Formula	Space group	Functional	ΔHf [eV atom⁻¹]	lab value
orthorhombic CsNO₂	Amm2	r2SCANh	-1.0	CsNO2 (Pm-3m): formation enthalpy = -85 kcal/mol (298 K)
tetragonal Cr₂RuP	I4̄2m	DFT-PBE	-0.3	-
orthorhombic Sc₂Ni₃GeSi₄	Ibam	DFT-r2SCAN	-0.7	-
high-temperature LaBO₃	-	DFT-r2SCAN	-3.3	-